Relaxed structures from a DFT study of Zn on Ti's site at the I2 stacking fault on (0001) in Ti (P63/mmc)

They can include metastable forms and reference structures, such as a clean host or a free molecule. Learned potentials proposed many of the starting structures, and made any amorphous part.

A guest at one site (Ti119Zn), relaxed in r2SCAN:
120
Lattice="8.8077 -5.0851 0 0 10.1703 0 -1.468 -0.8475 23.2781" pbc="T T T"
Ti 5.878 -3.395 2.276
Ti 1.471 -0.85 2.283
Ti 7.33 -0.853 2.284
Ti 4.404 -0.838 2.285
Ti 0 1.698 2.282
Ti 2.929 1.69 2.275
Ti 5.881 1.689 2.283
Ti 1.477 4.232 2.285
Ti 4.403 4.248 2.284
Ti 7.336 4.235 2.283
Ti 0 6.787 2.275
Ti 2.926 6.774 2.284
Ti 4.397 -2.54 4.583
Ti 7.343 -2.545 4.602
Ti -0.001 -0.001 4.628
Ti 2.932 -0.002 4.605
Ti 5.871 -0.001 4.616
Ti 1.465 2.539 4.603
Ti 4.41 2.545 4.582
Ti 7.339 2.545 4.606
Ti -0.001 5.077 4.582
Ti 2.936 5.085 4.616
Ti 5.875 5.083 4.605
Ti 1.468 7.63 4.606
Ti 5.832 -3.367 6.897
Ti 4.386 -0.856 6.935
Ti 7.353 -0.859 6.935
Ti 1.432 -0.828 6.925
Ti -0.001 1.655 6.924
Ti 2.975 1.719 6.897
Ti 5.872 1.711 6.933
Ti 1.452 4.227 6.935
Ti 4.42 4.229 6.934
Ti 7.374 4.256 6.925
Ti -0.001 6.733 6.893
Ti 2.934 6.795 6.933
Ti 7.338 -2.545 9.25
Ti 2.927 0.007 9.25
Ti 5.881 5.092 9.25
Ti 4.404 -2.542 9.277
Zn 0 0.003 9.283
Ti 5.87 -0.009 9.256
Ti 1.467 2.538 9.25
Ti 4.401 2.542 9.277
Ti 7.347 2.548 9.253
Ti -0.001 5.074 9.273
Ti 2.936 5.077 9.257
Ti 1.461 7.632 9.253
Ti 7.34 -4.238 11.616
Ti 2.976 -1.716 11.646
Ti 5.902 -1.702 11.602
Ti 1.471 0.848 11.614
Ti 4.386 0.828 11.601
Ti 7.337 0.875 11.601
Ti 0.001 3.441 11.642
Ti 2.909 3.382 11.604
Ti 5.834 3.369 11.647
Ti 4.423 5.913 11.602
Ti 1.473 5.961 11.601
Ti 0 8.477 11.615
Ti 5.88 -3.393 13.932
Ti 1.464 -0.843 13.923
Ti 0.002 1.692 13.922
Ti 2.929 1.691 13.933
Ti 7.344 4.241 13.924
Ti 0.001 6.79 13.928
Ti 4.412 -0.848 13.954
Ti 7.338 -0.84 13.954
Ti 5.869 1.691 13.953
Ti 1.471 4.247 13.953
Ti 4.397 4.237 13.954
Ti 2.939 6.776 13.955
Ti 7.342 -4.236 16.276
Ti 2.932 -1.689 16.285
Ti 5.869 -1.697 16.278
Ti 1.465 0.847 16.276
Ti 4.406 0.85 16.278
Ti 7.342 0.85 16.277
Ti 0.003 3.385 16.284
Ti 2.938 3.392 16.278
Ti 5.875 3.393 16.286
Ti 1.465 5.932 16.279
Ti 4.406 5.935 16.277
Ti 0.002 8.477 16.277
Ti 5.872 -3.39 18.592
Ti 1.468 -0.846 18.595
Ti 4.404 -0.847 18.596
Ti 7.34 -0.848 18.59
Ti 0 1.695 18.594
Ti 2.935 1.695 18.588
Ti 5.872 1.696 18.595
Ti 1.468 4.238 18.596
Ti 4.404 4.238 18.595
Ti 7.341 4.238 18.591
Ti 0 6.781 18.592
Ti 2.935 6.781 18.59
Ti 7.339 -4.242 20.918
Ti 2.937 -1.699 20.92
Ti 5.875 -1.693 20.918
Ti 1.472 0.85 20.916
Ti 4.4 0.849 20.918
Ti 7.34 0.843 20.915
Ti -0.003 3.393 20.92
Ti 2.935 3.386 20.918
Ti 5.875 3.392 20.921
Ti 1.471 5.935 20.918
Ti 4.4 5.935 20.915
Ti -0.004 8.477 20.918
Ti 5.871 -3.391 23.233
Ti 1.468 -0.848 23.235
Ti 4.404 -0.848 23.238
Ti 7.339 -0.848 23.241
Ti 0 1.695 23.234
Ti 2.936 1.695 23.24
Ti 5.872 1.695 23.234
Ti 1.468 4.238 23.238
Ti 4.404 4.237 23.234
Ti 7.34 4.237 23.244
Ti 0 6.78 23.233
Ti 2.935 6.78 23.241

A guest at one site (Ti119Zn), relaxed in r2SCAN:
120
Lattice="8.8077 -5.0851 0 0 10.1703 0 -1.468 -0.8475 23.2781" pbc="T T T"
Ti 5.872 -3.39 2.293
Ti 7.345 -0.85 2.277
Ti 1.476 -0.842 2.287
Ti 4.395 -0.841 2.286
Ti 0.009 1.699 2.287
Ti 2.935 1.695 2.33
Ti 5.863 1.699 2.286
Ti 1.469 4.227 2.286
Ti 4.403 4.228 2.286
Ti 7.335 4.235 2.276
Ti 0 6.781 2.293
Ti 2.936 6.786 2.277
Ti 7.353 -2.551 4.595
Ti 4.403 -2.527 4.594
Ti -0.037 -0.021 4.574
Ti 2.935 0.027 4.623
Ti 5.906 -0.021 4.575
Ti 1.491 2.528 4.623
Ti 4.379 2.528 4.623
Ti 7.325 2.534 4.595
Ti 0.013 5.077 4.594
Ti 2.935 5.125 4.575
Ti 5.857 5.076 4.595
Ti 1.468 7.644 4.595
Ti 5.871 -3.39 6.929
Ti 7.378 -0.87 6.935
Ti 1.427 -0.814 6.917
Ti 4.443 -0.816 6.917
Ti 0.009 1.643 6.917
Ti 5.861 1.643 6.917
Zn 2.935 1.694 6.945
Ti 7.3 4.215 6.934
Ti 1.515 4.255 6.917
Ti 4.353 4.254 6.917
Ti -0.001 6.779 6.929
Ti 2.935 6.824 6.935
Ti 2.935 -0.001 9.234
Ti 1.467 2.542 9.234
Ti 4.404 2.542 9.235
Ti 7.354 -2.567 9.265
Ti 4.416 -2.517 9.266
Ti -0.048 -0.028 9.28
Ti 5.918 -0.028 9.281
Ti 7.322 2.518 9.265
Ti 0.028 5.083 9.266
Ti 2.935 5.14 9.281
Ti 5.842 5.082 9.265
Ti 1.454 7.652 9.265
Ti 7.333 -4.238 11.622
Ti 2.936 -1.678 11.585
Ti 5.876 -1.7 11.624
Ti 1.472 0.85 11.576
Ti 4.401 0.849 11.575
Ti 7.347 0.848 11.623
Ti 0.015 3.382 11.585
Ti 2.936 3.386 11.575
Ti 5.858 3.382 11.585
Ti 1.466 5.939 11.624
Ti 4.407 5.939 11.623
Ti -0.003 8.47 11.622
Ti 1.47 -0.843 13.941
Ti 4.403 -0.843 13.941
Ti 0.004 1.694 13.941
Ti 2.937 1.696 13.926
Ti 5.869 1.694 13.941
Ti 1.472 4.235 13.941
Ti 4.401 4.235 13.941
Ti 5.873 -3.39 13.962
Ti 7.35 -0.852 13.952
Ti 7.332 4.233 13.951
Ti 0 6.781 13.962
Ti 2.937 6.791 13.952
Ti 7.344 -4.237 16.281
Ti 2.936 -1.694 16.276
Ti 5.871 -1.692 16.281
Ti 1.471 0.849 16.273
Ti 4.403 0.85 16.274
Ti 7.338 0.848 16.282
Ti 0.001 3.39 16.276
Ti 2.937 3.388 16.274
Ti 5.872 3.39 16.275
Ti 1.47 5.931 16.281
Ti 4.403 5.931 16.282
Ti 0.002 8.478 16.281
Ti 5.873 -3.39 18.597
Ti 1.469 -0.845 18.594
Ti 4.404 -0.846 18.592
Ti 7.341 -0.848 18.596
Ti 0.002 1.695 18.594
Ti 2.936 1.695 18.594
Ti 5.871 1.695 18.594
Ti 1.469 4.237 18.592
Ti 4.403 4.237 18.594
Ti 7.339 4.237 18.594
Ti 0.001 6.781 18.597
Ti 2.936 6.782 18.596
Ti 7.342 -4.237 20.92
Ti 2.935 -1.694 20.919
Ti 5.871 -1.695 20.92
Ti 1.469 0.848 20.922
Ti 4.403 0.849 20.919
Ti 7.34 0.848 20.923
Ti 0 3.389 20.919
Ti 2.937 3.389 20.919
Ti 5.873 3.391 20.919
Ti 1.468 5.932 20.92
Ti 4.404 5.932 20.923
Ti 0.002 8.476 20.92
Ti 2.938 -3.388 23.238
Ti 5.873 -3.393 23.238
Ti 1.468 -0.844 23.243
Ti 4.402 -0.847 23.234
Ti 0.004 1.693 23.243
Ti 2.933 1.693 23.244
Ti 5.871 1.692 23.238
Ti -1.465 4.238 23.238
Ti 1.468 4.236 23.234
Ti 4.401 4.238 23.238
Ti 7.341 4.238 23.234
Ti -0.002 6.783 23.238

A guest at one site (Ti119Zn), relaxed in r2SCAN:
120
Lattice="8.8077 -5.0851 0 0 10.1703 0 -1.468 -0.8475 23.2781" pbc="T T T"
Ti 0.001 0 0.009
Ti 5.843 -3.373 2.26
Ti 7.337 -0.871 2.284
Ti 1.447 -0.836 2.299
Ti 4.385 -0.833 2.285
Ti 0 1.671 2.299
Ti 2.965 1.712 2.26
Ti 5.894 1.705 2.284
Ti 1.471 4.214 2.285
Ti 7.36 4.249 2.299
Ti 4.423 4.252 2.284
Ti 0 6.747 2.26
Ti 2.914 6.79 2.284
Ti 7.315 -2.583 4.595
Ti 4.378 -2.528 4.592
Zn 0 0 4.602
Ti 2.912 0.041 4.595
Ti 5.871 0 4.594
Ti 1.492 2.501 4.595
Ti 7.388 2.542 4.595
Ti 4.429 2.557 4.592
Ti -0.001 5.055 4.592
Ti 2.935 5.085 4.594
Ti 5.896 5.127 4.595
Ti 1.42 7.626 4.595
Ti 5.839 -3.372 6.943
Ti 7.339 -0.867 6.921
Ti 1.448 -0.836 6.907
Ti 4.386 -0.839 6.921
Ti 0 1.672 6.907
Ti 2.968 1.714 6.942
Ti 5.888 1.705 6.921
Ti 1.467 4.218 6.921
Ti 4.42 4.247 6.921
Ti 7.359 4.249 6.907
Ti -0.001 6.743 6.943
Ti 2.918 6.789 6.921
Ti -0.001 0 9.214
Ti 5.87 -0.001 9.245
Ti 2.934 5.084 9.245
Ti 4.399 -2.542 9.266
Ti 7.344 -2.547 9.26
Ti 2.929 -0.003 9.26
Ti 1.462 2.539 9.26
Ti 4.406 2.544 9.266
Ti 7.34 2.548 9.26
Ti -0.002 5.081 9.266
Ti 5.876 5.082 9.26
Ti 1.467 7.633 9.26
Ti 7.341 -4.238 11.606
Ti 2.936 -1.694 11.614
Ti 5.872 -1.692 11.606
Ti 1.468 0.848 11.605
Ti 4.407 0.848 11.607
Ti 7.339 0.845 11.606
Ti 0.001 3.39 11.614
Ti 2.938 3.392 11.607
Ti 5.873 3.391 11.615
Ti 1.47 5.931 11.606
Ti 4.402 5.933 11.606
Ti 0 8.476 11.606
Ti 5.873 -3.39 13.945
Ti 1.468 -0.846 13.947
Ti 4.406 -0.847 13.949
Ti 7.34 -0.847 13.948
Ti 0.001 1.694 13.947
Ti 2.935 1.695 13.945
Ti 5.872 1.694 13.948
Ti 1.469 4.239 13.949
Ti 4.403 4.238 13.948
Ti 7.342 4.239 13.947
Ti 0 6.782 13.945
Ti 2.937 6.779 13.948
Ti 7.34 -4.237 16.282
Ti 2.936 -1.694 16.282
Ti 5.872 -1.696 16.28
Ti 1.468 0.847 16.28
Ti 4.404 0.848 16.28
Ti 7.34 0.849 16.278
Ti 0.001 3.39 16.282
Ti 2.936 3.39 16.28
Ti 5.872 3.39 16.283
Ti 1.467 5.933 16.28
Ti 4.405 5.932 16.278
Ti 0.001 8.475 16.282
Ti 5.872 -3.39 18.596
Ti 1.468 -0.848 18.597
Ti 4.404 -0.847 18.598
Ti 7.34 -0.847 18.594
Ti 0 1.695 18.597
Ti 2.936 1.695 18.595
Ti 5.871 1.695 18.596
Ti 1.469 4.238 18.598
Ti 4.404 4.237 18.596
Ti 7.34 4.238 18.599
Ti 0 6.781 18.596
Ti 2.936 6.78 18.594
Ti 7.34 -4.242 20.925
Ti 2.936 -1.695 20.922
Ti 5.871 -1.695 20.922
Ti 1.469 0.848 20.917
Ti 4.404 0.847 20.922
Ti 7.339 0.846 20.916
Ti 0.001 3.39 20.922
Ti 2.936 3.39 20.922
Ti 5.876 3.392 20.926
Ti 1.468 5.932 20.922
Ti 4.403 5.933 20.916
Ti -0.004 8.478 20.925
Ti 5.879 -3.396 23.237
Ti 1.46 -0.85 23.239
Ti 7.34 -0.853 23.235
Ti 4.404 -0.848 23.248
Ti -0.007 1.69 23.239
Ti 2.941 1.698 23.236
Ti 5.873 1.704 23.238
Ti 1.468 4.238 23.248
Ti 4.412 4.235 23.238
Ti -0.001 6.789 23.237
Ti 2.931 6.783 23.235

A guest at one site (Ti119Zn), relaxed in r2SCAN:
120
Lattice="8.8077 -5.0851 0 0 10.1703 0 -1.468 -0.8475 23.2781" pbc="T T T"
Ti 5.871 -3.39 2.281
Ti 7.363 -0.861 2.279
Ti 1.445 -0.805 2.28
Ti 4.426 -0.805 2.28
Ti 0.026 1.654 2.28
Zn 2.935 1.695 2.277
Ti 5.845 1.654 2.28
Ti 1.516 4.236 2.28
Ti 4.354 4.235 2.28
Ti 7.316 4.224 2.278
Ti 0 6.78 2.281
Ti 2.936 6.807 2.279
Ti 7.358 -2.554 4.589
Ti 4.403 -2.521 4.59
Ti -0.031 -0.018 4.613
Ti 2.935 0.025 4.573
Ti 5.901 -0.018 4.613
Ti 1.489 2.529 4.573
Ti 4.381 2.53 4.574
Ti 7.32 2.531 4.589
Ti 0.018 5.074 4.59
Ti 2.935 5.119 4.613
Ti 5.852 5.074 4.589
Ti 1.467 7.649 4.589
Ti 5.871 -3.391 6.911
Ti 7.343 -0.85 6.926
Ti 1.473 -0.843 6.921
Ti 4.396 -0.843 6.921
Ti 0.007 1.697 6.921
Ti 2.935 1.694 6.874
Ti 5.864 1.697 6.921
Ti 1.468 4.229 6.921
Ti 4.402 4.23 6.921
Ti 7.334 4.234 6.925
Ti -0.001 6.78 6.911
Ti 2.935 6.784 6.926
Ti 4.406 -2.546 9.259
Ti 7.336 -2.543 9.259
Ti -0.002 -0.001 9.266
Ti 2.935 0.001 9.256
Ti 5.873 -0.002 9.266
Ti 1.468 2.542 9.256
Ti 4.403 2.542 9.255
Ti 7.343 2.541 9.259
Ti -0.001 5.089 9.259
Ti 2.935 5.087 9.266
Ti 5.872 5.088 9.259
Ti 1.465 7.625 9.259
Ti 7.341 -4.237 11.61
Ti 2.937 -1.693 11.607
Ti 5.873 -1.695 11.61
Ti 1.469 0.848 11.609
Ti 4.405 0.848 11.608
Ti 7.341 0.848 11.611
Ti 0.002 3.39 11.607
Ti 2.937 3.391 11.608
Ti 5.872 3.39 11.608
Ti 1.468 5.933 11.61
Ti 4.405 5.933 11.611
Ti 0.001 8.476 11.61
Ti 1.469 -0.848 13.95
Ti 4.404 -0.847 13.947
Ti 7.342 -0.847 13.95
Ti 0 1.696 13.95
Ti 2.938 1.696 13.95
Ti 5.873 1.695 13.949
Ti 1.469 4.237 13.947
Ti 4.404 4.238 13.949
Ti 7.341 4.239 13.948
Ti 2.938 6.782 13.95
Ti 5.873 -3.391 13.951
Ti 0 6.781 13.951
Ti 7.341 -4.237 16.283
Ti 2.936 -1.695 16.283
Ti 5.872 -1.694 16.281
Ti 1.469 0.848 16.285
Ti 4.405 0.849 16.283
Ti 7.34 0.848 16.285
Ti 0 3.39 16.283
Ti 2.937 3.39 16.283
Ti 5.873 3.391 16.281
Ti 1.469 5.933 16.281
Ti 4.405 5.933 16.285
Ti 0.001 8.476 16.283
Ti 5.872 -3.39 18.599
Ti 1.468 -0.843 18.601
Ti 4.405 -0.848 18.593
Ti 7.34 -0.847 18.599
Ti 0.004 1.693 18.601
Ti 2.933 1.693 18.602
Ti 5.873 1.695 18.599
Ti 1.468 4.239 18.593
Ti 4.404 4.238 18.599
Ti 7.339 4.237 18.594
Ti 0 6.78 18.599
Ti 2.937 6.78 18.599
Ti 7.348 -4.234 20.922
Ti 2.929 -1.689 20.921
Ti 5.877 -1.698 20.92
Ti 7.34 0.848 20.933
Ti 4.397 0.851 20.921
Ti 0.001 3.381 20.921
Ti 2.935 3.382 20.921
Ti 5.866 3.387 20.92
Ti 1.468 5.939 20.92
Ti 4.404 5.933 20.933
Ti 0.007 8.48 20.922
Ti 1.467 0.847 20.967
Ti 2.938 -3.366 23.239
Ti 5.891 -3.405 23.24
Ti 4.431 -0.864 23.216
Ti 5.852 1.68 23.24
Ti -1.446 4.228 23.239
Ti 4.381 4.228 23.24
Ti 7.311 4.221 23.215
Ti 1.468 4.27 23.216
Ti -0.003 6.805 23.24
Ti 1.467 -0.825 23.253
Ti 0.019 1.683 23.253
Ti 2.916 1.683 23.253

A guest at one site (Ti119Zn), relaxed in r2SCAN:
120
Lattice="8.8077 -5.0851 0 0 10.1703 0 -1.468 -0.8475 23.2781" pbc="T T T"
Ti 5.844 -3.374 2.299
Ti 7.338 -0.871 2.275
Ti 1.448 -0.836 2.261
Ti 4.384 -0.834 2.275
Ti 0 1.672 2.261
Ti 2.965 1.712 2.299
Ti 5.893 1.705 2.274
Ti 1.47 4.214 2.275
Ti 7.359 4.249 2.262
Ti 4.423 4.251 2.274
Ti 0 6.747 2.299
Ti 2.915 6.79 2.275
Ti 0 0 4.543
Ti 4.398 -2.54 4.593
Ti 7.345 -2.548 4.59
Ti 2.928 -0.003 4.589
Ti 5.87 -0.001 4.579
Ti 1.462 2.537 4.589
Ti 4.409 2.546 4.593
Ti 7.34 2.548 4.589
Ti -0.001 5.078 4.593
Ti 2.935 5.084 4.579
Ti 5.877 5.082 4.589
Ti 1.466 7.635 4.59
Ti 5.87 -3.39 6.927
Ti 1.464 -0.846 6.918
Ti 4.404 -0.848 6.922
Ti 7.338 -0.847 6.922
Ti -0.001 1.691 6.918
Ti 2.937 1.695 6.926
Ti 5.87 1.693 6.922
Ti 1.467 4.238 6.922
Ti 4.401 4.237 6.922
Ti 7.341 4.238 6.917
Ti 0 6.778 6.927
Ti 2.936 6.778 6.922
Ti 4.405 -2.544 9.263
Ti 7.34 -2.543 9.261
Ti -0.002 -0.001 9.256
Ti 2.935 -0.001 9.26
Ti 5.87 -0.001 9.26
Ti 1.467 2.542 9.26
Ti 4.401 2.541 9.263
Ti 7.338 2.542 9.26
Ti -0.001 5.086 9.263
Ti 2.934 5.084 9.26
Ti 5.87 5.084 9.26
Ti 1.468 7.628 9.261
Ti 7.34 -4.238 11.611
Ti 2.937 -1.695 11.613
Ti 5.873 -1.694 11.612
Ti 1.467 0.847 11.608
Ti 4.404 0.847 11.612
Ti 7.339 0.848 11.61
Ti 0.001 3.391 11.613
Ti 2.936 3.39 11.612
Ti 5.872 3.39 11.614
Ti 1.469 5.933 11.612
Ti 4.404 5.932 11.61
Ti 0 8.476 11.611
Ti 2.936 1.695 13.95
Ti 5.873 -3.391 13.951
Ti 1.468 -0.847 13.951
Ti 4.405 -0.847 13.954
Ti 7.341 -0.846 13.95
Ti 0 1.695 13.951
Ti 5.872 1.695 13.951
Ti 1.469 4.238 13.954
Ti 4.404 4.237 13.951
Ti 7.34 4.238 13.953
Ti 0 6.782 13.951
Ti 2.938 6.78 13.95
Ti 7.34 -4.242 16.289
Ti 2.937 -1.694 16.285
Ti 5.872 -1.695 16.285
Ti 1.469 0.848 16.28
Ti 4.405 0.847 16.285
Ti 7.34 0.847 16.279
Ti 0.002 3.39 16.285
Ti 2.936 3.391 16.285
Ti 5.876 3.393 16.289
Ti 1.468 5.933 16.285
Ti 4.403 5.933 16.279
Ti -0.003 8.478 16.289
Ti 5.879 -3.396 18.598
Ti 1.461 -0.85 18.599
Ti 7.34 -0.853 18.595
Ti 4.405 -0.847 18.61
Ti -0.006 1.69 18.599
Ti 2.941 1.698 18.596
Ti 5.874 1.704 18.598
Ti 1.469 4.238 18.61
Ti 4.412 4.235 18.598
Ti 7.341 4.239 18.645
Ti -0.001 6.789 18.598
Ti 2.932 6.783 18.595
Ti 7.34 -4.262 20.939
Ti 2.917 -1.682 20.923
Ti 5.87 -1.719 20.923
Ti 7.34 0.815 20.899
Ti 1.497 0.864 20.899
Ti 4.426 0.858 20.923
Ti 0.002 3.367 20.923
Ti 2.956 3.404 20.923
Ti 5.894 3.403 20.939
Ti 1.447 5.943 20.923
Ti 4.376 5.949 20.899
Ti -0.021 8.488 20.939
Ti 5.85 -3.433 23.234
Ti 7.34 -0.873 23.234
Ti 1.441 -0.807 23.234
Ti 4.404 -0.848 23.234
Ti 0.021 1.651 23.234
Ti 2.959 1.708 23.234
Ti 5.921 1.699 23.234
Ti 1.468 4.238 23.234
Zn 7.34 4.238 23.239
Ti 4.432 4.278 23.234
Ti -0.048 6.783 23.234
Ti 2.913 6.793 23.234
